B11 TiAu(100) slab (space group P4/nmm), 5.0 Å thick layer by MS-B86bl (remark: doubtful: it includes the strain energy of another functional's geometry) -> E_surf 2.00 J/m²
MgPbSe₂(112̄0) slab (space group R3m), 10.0 Å thick layer by mBEEF (remark: doubtful: it includes the strain energy of another functional's geometry) -> E_surf 0.24 J/m²
CaPtGa(112̄0) slab (space group P6̄m2), 8.6 Å thick layer by DFT-PBEsol -> E_surf 1.12 J/m²
CaP₃(110) slab (space group C2/m), 10.6 Å thick layer by DFT-PBEsol -> E_surf 0.94 J/m²